| Compound | Theory | Remark | Result |
|---|---|---|---|
| interface between largely disordered AlNi and amorphous alumina, interfacial oxygen 7 nm⁻² | DFT (r2SCAN) | a learned potential made the glass | metal work function after separation from the dielectric 4.953 eV |
| ruthenium (0001)/tantalum nitride (11−20) (ε-TaN structure) interface | r2SCAN+rVV10 | - | interfacial work of separation 3.14 J m⁻²; W_adh (upper limit 2 × metal surface energy) 3.14 J m⁻²; contact angle (CA) 92 degrees; interfacial distance 1.89 angstrom |
| germanium/Si0.34375Ge0.59375Sn0.0625 heterojunction (substrate: Ge(001)) | HSE06 + spin-orbit coupling | - | Ec(second layer) - Ec(first layer) -0.076 eV; Ev(first layer) - Ev(second layer) 0.180 eV; calculated Eg(first layer) 0.716 eV; calculated Eg(second layer) 0.819 eV |
| I4/mmm Pt2Si(112) on P63/mmc AgAlO2(10-10) | r2SCAN+rVV10 | - | minimum atom–atom distance between film and substrate 1.73 angstrom; potential step due to the interface dipole 0.35 eV |